DFT results

Q: What does HSE give for the (0001) surface of TaSn2 in P6222 (12.3 Å film)?
A: The density of states within about 0.2 eV of the Fermi level is 0.661 states/eV per atom.

Q: What does r²SCAN give for the (100) face of Pt7Sn3 in C2/m (7.6 Å film)?
A: The work function is 4.62 eV.

Q: What does TASK give for the (100) face of MnIr2Ni6 in P-1 (8.6 Å film) (remark: not the ground state)?
A: The net moment is 1.21 μB/atom.

Task: estimate the rSCAN result for the (100) face of YInSe3 in P21/m (13.9 Å film).
Answer: ionization energy 5.91 eV

Task: estimate the r2SCAN+D3(BJ) result for HgTeSe2 in C2/m.
Answer: hole mass (harmonic mean over directions) 0.539 m_e

Q: What does GGA-PBEsol give for the (100) face of Sr2Ag2In in C2/c (15.4 Å film)?
A: The work function is 2.52 eV.

Q: What does r2SCAN+SOC give for the neutral point defect V_Hf (6-fold site) in Hf3B2Bi in P63/mmc (36-atom cell, from the pure elements) (remark: doubtful: it includes the strain energy of another functional's geometry)?
A: The defect formation energy is 8.38 eV.

Q: What does r2SCAN+D4 give for the (010) face of HgZn2S3 in Cmc21 (10.2 Å film)?
A: The surface energy is 0.57 J/m2.

Q: What does GGA-PBEsol give for a neutral Hf vacancy (next to 5 Hf, 5 Pd and 5 Si) in HfPdSi in P21/m (36-atom cell, from the pure elements)?
A: The defect formation energy is 3.68 eV.

Q: What does r2SCAN+rVV10 give for tau-manganese aluminum in P4/mmm?
A: The density of states within about 0.4 eV of the Fermi level is 0.515 states/eV per atom, the spin polarisation near the Fermi level is -41.40 % and the largest spin moment on one atom is 2.826 μB.
In the lab, MnAl (τ, P4/mmm) shows an ordered moment of 1.94 μB (for Mn).

Task: estimate the SevenNet-0+D3(BJ) (machine-learned potential) result for YCuSTe in P21/c.
Answer: lowest optical phonon at the zone centre (negative if imaginary) 52.47 cm⁻¹

Q: What does r2SCAN-L give for the point defect Fe_Pt in PtCu3 in Pm-3m (25% Fe)?
A: The density of states within about 0.4 eV of the Fermi level is 0.522 states/eV per atom, the spin polarisation near the Fermi level is -40.20 %, the net spin moment of the cell is 3.162 μB and the largest spin moment on one atom is 2.944 μB.